Computed values

methylated amorphous SiO2 (a model of SiOCH), with 2.8 Si-CH3 and 1.4 OH per nm², MoCl5 adsorbed on a full inhibitor layer of butylphosphonic acid (bound by BuPO3H2 + OH* → PC4H10O3* + H2O; 0.7 per nm²), 1.45 nm² cell | optB88-vdW//r2SCAN+rVV10 (remark: not checked against measurements; one patch of a glass that a learned potential made; the slab may have a lower form) | molecular adsorption energy, E(surface + molecule) − E(surface) − E(molecule): -1.44 eV
bare W(110), FC6H4NH2 adsorbed, 1.13 nm² cell | RPBE//r2SCAN+rVV10 (remark: not checked against measurements) | molecular adsorption energy, E(surface + molecule) − E(surface) − E(molecule): -1.17 eV